DFT (PBEsol) run on hexagonal TiMoTe₄ (No. 187) (remark: doubtful: it includes the strain energy of another functional's geometry) finished: formation energy = -0.44 eV per atom
r2SCAN meta-GGA run on trigonal Hg₂Zn₂S₃Se (No. 156) finished: formation energy = -0.53 eV per atom
DFT (PBE) run on rhombohedral sodium niobate (NaNbO₃) (No. 160) (remark: doubtful: it includes the strain energy of another functional's geometry) finished: formation energy = -2.47 eV per atom; vs measured: NaNbO3 (rhombic, Pbcm): formation enthalpy -1325 kJ/mol, or -2.747 eV/atom (298 K)
DFT (PBE) run on monoclinic HfSi₅N₈ (No. 6) finished: formation energy = -1.01 eV per atom
DFT (PBE) run on Mg2SSe (P3m1) finished: formation energy = -1.33 eV per atom
DFT (PBEsol) run on monoclinic Sn₂InAl₃O₈ (No. 8) finished: formation energy = -2.21 eV per atom
DFT (PBEsol) run on tetragonal Hg₂SSe (No. 115) (remark: doubtful: it includes the strain energy of another functional's geometry) finished: formation energy = -0.21 eV per atom
revPBE run on tetragonal TaSiGe₂ (No. 115) finished: formation energy = 0.68 eV per atom
DFT (PBEsol) run on K4BiVCl12 (R-3m) finished: formation energy = -1.46 eV per atom
DFT (PBEsol) run on hexagonal tungsten triselenide (WSe₃) (No. 191) finished: formation energy = 0.20 eV per atom
AM05 run on rhombohedral Hf₂Pb₃C₃Sn₂ (No. 160) finished: formation energy = 0.99 eV per atom
MACE-MPA-0 (machine-learned potential) run on orthorhombic AgCu₄NiSn₂ (No. 38) finished: formation energy = 0.02 eV per atom